- orthorhombic B<sub>3</sub>Co<sub>6</sub>GeHf<sub>3</sub>Si<sub>2</sub> in Fmm2, no. 42: DFT-r2SCAN ρ 9.968 g/cm³, ⟨d<sub>NN</sub>⟩ 2.207 angstrom, cell parameter a 5.079 angstrom, b-axis lattice constant 15.24 angstrom, length of lattice vector c 9.040 angstrom, average distance from Si to its 5 nearest neighbors 2.208 angstrom
- triclinic In<sub>3</sub>La<sub>2</sub>SSe<sub>5</sub>Y in P1, no. 1: DFT-HSE06 ρ 5.188 g/cm³, ⟨d<sub>NN</sub>⟩ 2.944 angstrom, cell parameter a 7.394 angstrom, b-axis lattice constant 7.409 angstrom, length of lattice vector c 8.053 angstrom, average distance from S to its 6 nearest neighbors 3.121 angstrom
- hexagonal LuPbPd in P-62m, no. 189: DFT-r2SCAN ρ 12.41 g/cm³, ⟨d<sub>NN</sub>⟩ 2.894 angstrom, average distance from Pd to its 9 nearest neighbors 2.946 angstrom
- tetragonal AuGa<sub>2</sub>Pd<sub>5</sub>Sr<sub>2</sub> in P4mm, no. 99: DFT-r2SCAN ρ 8.640 g/cm³, ⟨d<sub>NN</sub>⟩ 2.607 angstrom, cell parameter a 6.062 angstrom, length of lattice vector c 5.458 angstrom, average Au nearest-neighbor distance 2.475 angstrom, average Pd nearest-neighbor distance 2.476 angstrom
- monoclinic Al<sub>4</sub>SSe<sub>3</sub>Te<sub>2</sub> in Cm, no. 8: DFT-r2SCAN ρ 3.741 g/cm³, ⟨d<sub>NN</sub>⟩ 2.399 angstrom, cell parameter a 12.72 angstrom, b-axis lattice constant 7.263 angstrom, length of lattice vector c 7.269 angstrom, conventional unit cell angle β 123.4 deg
- monoclinic As<sub>3</sub>Cd<sub>2</sub>SbSi<sub>2</sub> in C2, no. 5: DFT-HSE06 ρ 5.130 g/cm³, ⟨d<sub>NN</sub>⟩ 2.460 angstrom, cell parameter a 12.62 angstrom, b-axis lattice constant 5.990 angstrom, length of lattice vector c 6.058 angstrom, conventional unit cell angle β 117.5 deg
- tetragonal Al<sub>10</sub>MnRu<sub>5</sub> in I4mm, no. 107: DFT-PBEsol ρ 6.392 g/cm³, ⟨d<sub>NN</sub>⟩ 2.544 angstrom, cell parameter a 4.358 angstrom, length of lattice vector c 22.71 angstrom, average distance from Mn to its 8 nearest neighbors 2.574 angstrom, average distance from Ru to its 8 nearest neighbors 2.571 angstrom
- orthorhombic PSbSr<sub>3</sub> in Pmmn, no. 59: DFT-r2SCAN ρ 3.999 g/cm³, ⟨d<sub>NN</sub>⟩ 3.129 angstrom, cell parameter a 4.736 angstrom, b-axis lattice constant 7.544 angstrom, length of lattice vector c 9.661 angstrom, average distance from P to its 7 nearest neighbors 3.119 angstrom
- tetragonal AlMn<sub>2</sub>Rh<sub>4</sub>Si in P4/mmm, no. 123: DFT-PBEsol ρ 9.149 g/cm³, ⟨d<sub>NN</sub>⟩ 2.560 angstrom, average distance from Al to its 8 nearest neighbors 2.593 angstrom, average distance from Si to its 8 nearest neighbors 2.550 angstrom
- TaTi3Mn8Al4 in Pm-3m: DFT-PBEsol ρ 7.091 g/cm³, ⟨d<sub>NN</sub>⟩ 2.543 angstrom, cell parameter a 5.889 angstrom, average distance from Ti to its 8 nearest neighbors 2.545 angstrom, average distance from Ta to its 8 nearest neighbors 2.563 angstrom
- Si8C2Sn3Ge3 in C2: DFT-r2SCAN ρ 4.288 g/cm³, ⟨d<sub>NN</sub>⟩ 2.195 angstrom, cell parameter a 7.635 angstrom, b-axis lattice constant 10.80 angstrom, length of lattice vector c 7.726 angstrom, conventional unit cell angle β 90.12 deg
- triclinic AgAu<sub>3</sub>O<sub>6</sub> in P1, no. 1: DFT-HSE06 ρ 10.01 g/cm³, ⟨d<sub>NN</sub>⟩ 1.965 angstrom, cell parameter a 3.919 angstrom, b-axis lattice constant 5.573 angstrom, length of lattice vector c 6.694 angstrom, average distance from Ag to its 4 nearest neighbors 2.029 angstrom